HgGa₂TeS₃ (No. 1) | r2SCAN+rVV10 | energy offset between the first and second valence bands 0.17 eV
UNBr (No. 166) | r2SCAN+rVV10 | N(E_F) with SOC 0.79 per eV per atom
Ca₄SiP₄ (No. 137) | r2SCAN + SOC | band gap E_g including spin-orbit coupling (r2SCAN) 0.79 eV
Ba₃HfS₅ (No. 140) | r2SCAN+rVV10 | electron eff. mass (ab plane) 1.9 m₀ | electron effective mass along the c axis 0.91 m₀
K₂HgPaI₆ (No. 146) | r2SCAN+rVV10 | absolute local spin moment on Pa including SOC 0.96 μB | net spin moment with SOC 0.94 μB per formula unit
K₂Co₃(SO₄)₃(OH)₂·2H₂O (No. 36) | r2SCAN+U | C44 31.2 GPa | C55 26.4 GPa | C66 22.2 GPa
CaGe(BO3)2 (C2/c) | r²SCAN | bulk modulus B_0 137 GPa
ScNb₂Si₂ (No. 127) | r²SCAN | bare Drude plasma energy 3.44 eV | smallest principal Drude plasma energy ħω_p 1.80 eV | energy of the lowest plasmon mode 18.76 eV | percentage of solar radiation absorbed by an opaque slab 47 % | luminous transmittance of a 10 nm thick film 19 % | energy width ΔE of the hyperbolic window 0.25 eV
MgMn₂O₄ (No. 4) | r2SCAN+U | formation energy relative to the convex hull 39 meV atom⁻¹ | D_calc 4.72 g/cc
MgRu₂Si₂ (No. 139) | r²SCAN | 400–700 nm absorption cross section per volume of a sphere in water in the small-particle limit 19 μm²/μm³ | 700–1350 nm absorption cross section per volume of a sphere in water in the small-particle limit 3.1 μm²/μm³
MnTiN2 (Pnma) | r²SCAN | g(E_F) 0.26 per eV per atom
Cs2HfBrCl5 (I4mm) | r2SCAN+rVV10 | occupied Cl 3p band center relative to the valence band maximum -1.64 eV
Ti₃Nb₂Mo₃ (No. 71) | r²SCAN | 400–700 nm absorption cross section per volume of a sphere in water in the small-particle limit 13 μm²/μm³ | 700–1350 nm absorption cross section per volume of a sphere in water in the small-particle limit 4.0 μm²/μm³
LiTaAs₂O₆ (No. 5) | r2SCAN shifted to the HSE06 gap | lowest photon energy with direct absorption coefficient α_dir ≥ 1 μm⁻¹ 5.20 eV | calculated absorption threshold measured from the band-gap energy 0.08 eV | lowest photon energy with direct absorption coefficient α_dir ≥ 10 μm⁻¹ 5.26 eV | 589 nm absorption coefficient due to k-conserving transitions 0.00 per μm | ideal solar conversion efficiency of a 0.5 micron thick PV cell without phonon-assisted absorption 0.0 %
Ba₂AmSnO₆ (No. 225) | r²SCAN | formation energy relative to the convex hull 0.0 meV atom⁻¹ | E_coh per atom 5.44 eV atom⁻¹ | D_calc 7.84 g/cc | ΔE_f with SOC -2.813 eV atom⁻¹
K₃EuF₇ (No. 8) | r²SCAN | F 2p orbital occupancy per atom 5.6 | occupied F 2p band center relative to the valence band maximum -1.17 eV
Ca₂LaZn₂ (No. 63) | r²SCAN | 400–700 nm absorption cross section per volume of a sphere in water in the small-particle limit 32 μm²/μm³ | 700–1350 nm absorption cross section per volume of a sphere in water in the small-particle limit 5.4 μm²/μm³
Ba₂AgAu₃Bi₄ (No. 115) | r2SCAN+rVV10 | real part of the dielectric function at 633 nm 2.8 | imaginary part of the dielectric function at 633 nm 18
La2GaGe3 (Fmmm) | r²SCAN | g(E_F) 0.45 per eV per atom
Rb₂HfTeO₆ (No. 225) | r²SCAN | calculated minimum direct band gap with spin-orbit coupling 2.89 eV
Rb₂NaGdF₆ (No. 225) | r²SCAN | G 21.3 GPa | Young's modulus E 54.2 GPa | Poisson's ratio 0.27 | D_calc 4.37 g/cc | K 39.9 GPa | A_U 0.44
H₂Si₂O₃ (No. 148) | r2SCAN+rVV10 | C11 23.5 GPa | C12 7.6 GPa | C13 9.4 GPa | C33 21.8 GPa | C44 12.1 GPa | C14 5.6 GPa
Sm3NiGaS7 (P63) | r2SCAN shifted to the HSE06 gap | long-wavelength refractive index 2.49 | optical dielectric constant 6.21 | optical constant n at 589 nm 2.62 | birefringence Δn at long wavelengths 0.035 | double refraction for 589 nm light 0.061 | Abbe number 14
C₁₂H₄₄Cl₆N₆O₄ (No. 2) | r2SCAN+rVV10 | electron density-of-states effective mass 1.7 m₀ | effective density of states for electrons at T = 300 K 5.4e+19 per cm³ | spacing of the two lowest CBs 0.55 eV | hole mass 7.6 m₀ | density of states effective mass of holes 6.7 m₀ | effective density of states in the valence band at 300 K 4.4e+20 per cm³